Simulation summary

TcGaSr2O6 [Fm-3m] / r2SCAN meta-GGA / heat of formation: -2.45 eV atom⁻¹
SnInLa2 [Imma] / r2SCAN meta-GGA / unscreened plasma frequency: 2.86 eV / v_F,rms: 3.95 ×10⁵ m/s / λ × ρ_0: 26.0 ×10⁻¹⁶ Ω m² / lowest plasma frequency ω_p: 2.76 eV / plasma frequency along the direction where it is highest: 3.04 eV / resistivity scaling figure of merit ρλ for the best axis: 24.0 ×10⁻¹⁶ Ω m²
Ga3CuZr4 [Pmm2] / r2SCAN meta-GGA / N_4d(E_F) of Zr in states/(eV·Zr atom): 1.37 / N_3d(E_F) of Cu in states/(eV·Cu atom): 0.28 / N_4s(E_F) of Ga in states/(eV·Ga atom): 0.011 / N_4p(E_F) of Ga in states/(eV·Ga atom): 0.27
Pd4SrP2 [Cmmm] / r2SCAN meta-GGA / mean atoms-in-molecules (AIM) charge on Sr: 1.41 e / mean atoms-in-molecules (AIM) charge on Pd: -0.19 e / mean atoms-in-molecules (AIM) charge on P: -0.33 e
CoLaSi2 [R-3m] / r2SCAN meta-GGA / volume-normalised absorption cross-section of a small spherical particle in water over 400–700 nm: 16 μm²/μm³ / volume-normalised absorption cross-section of a small spherical particle in water over 700–1350 nm: 8.6 μm²/μm³
Mo5W6Sc [Immm] / r2SCAN meta-GGA / unscreened intraband plasma energy: 5.73 eV / minimum principal-axis bare plasma energy ħω_p,min: 5.56 eV / lowest plasmon energy: 15.38 eV / −Re(ε)/Im(ε) at a wavelength of 633 nm: 0.05 / solar absorptance of an opaque sample: 35 % / daylight transmission at 10 nm thickness: 17 %
CoFe2B2 [P4/mbm] / r2SCAN meta-GGA / rigidity modulus: 157 GPa / Young's modulus E: 387 GPa / Poisson coefficient: 0.23 / mass per unit volume: 7.36 g/cm³ / incompressibility K: 242 GPa / universal anisotropy factor A_U: 0.35
Zn6HfSc [Amm2] / r2SCAN meta-GGA / CIELAB lightness: 79 / CIELAB a*: 0.00 / colour coordinate b*: 6 / CIELAB chroma: 6
Sn2PbBaCl8 [P-1] / r²SCAN+rVV10 / principal EFG component V_zz at the Sn site: -9.87 ×10²¹ V/m² / EFG asymmetry (Sn): 0.31
WTaCaO6 [P42nm] / r²SCAN+U / average electron effective mass: 2.50 m_e
Sr2SiSe2S2 [P21/m] / r²SCAN+rVV10 / number of electrons in occupied 3p states per Si atom: 2.3 / number of electrons in occupied 4p states per Se atom: 5.0 / normalized first moment of the occupied Se 4p projected density of states about the VBM: -1.90 eV / number of electrons in occupied 3p states per S atom: 5.1 / normalized first moment of the occupied S 3p projected density of states about the VBM: -2.11 eV
GaY6Sb2 [P-62m] / r²SCAN+rVV10 / heat of formation: -0.87 eV atom⁻¹
Sc6C2O3N [C2/m] / r2SCAN meta-GGA / imaginary part of the interband dielectric function at 3 eV: 6.2 / imaginary part of the interband dielectric function at 5 eV: 6.1
Al3MgSr2Ge4 [P-4m2] / r2SCAN meta-GGA / mean atoms-in-molecules (AIM) charge on Sr: 1.39 e / mean atoms-in-molecules (AIM) charge on Mg: 1.51 e / mean atoms-in-molecules (AIM) charge on Al: 1.30 e / mean atoms-in-molecules (AIM) charge on Ge: -2.05 e
V2TiB2 [P4/mbm] / r2SCAN meta-GGA / g(E_F): 0.65 per eV per atom
NiDyGe2 [Cmcm] / r2SCAN meta-GGA / d_NN(Ni–Ge): 2.28 angstrom / d_NN(Dy–Ge): 3.10 angstrom
Ca2Pd4InSb3 [P-4m2] / r2SCAN meta-GGA / bulk elastic modulus: 85 GPa
cubic perovskite ZrBaS3 / r²SCAN+rVV10 / elastic constant C11: 164 GPa / elastic constant C12: 38.6 GPa / elastic constant C44: 34.8 GPa
Nb4AuC2S [P-6m2] / r2SCAN meta-GGA / real part ε_1 of the complex permittivity for 633 nm light: -4.3 / imaginary part of the dielectric constant at a wavelength of 633 nm: 18
Hf2O [Pnnm] / r2SCAN meta-GGA / mean atomic volume: 15.2 Å³/atom
RhGe2 [C2/m] / r2SCAN meta-GGA / CIELAB lightness: 77 / CIELAB a*: 0.00 / colour coordinate b*: 1 / CIELAB chroma: 1
NaH2PO4·2H2O [P212121] / r2SCAN meta-GGA / n-type DOS effective mass: 0.53 m_e / conduction band effective density of states N_c at 300 K: 9.8e+18 per cm³ / energy separation to the next conduction band: 1.05 eV / hole mass: 24 m_e / valence-band density-of-states effective mass: 15 m_e / effective valence band density of states (300 K): 1.5e+21 per cm³
Mn2NiTe2 [Ibam] / r²SCAN+rVV10 / energy above hull (E_hull): 94 meV per atom / cohesive energy E_c: 3.73 eV atom⁻¹ / mass per unit volume: 7.04 g/cm³ / energy of formation including the spin-orbit interaction: -0.355 eV atom⁻¹
GaZnPt2Sc4 [R-3m] / r2SCAN meta-GGA / imaginary part of the interband dielectric function at 3 eV: 10 / imaginary part of the interband dielectric function at 5 eV: 12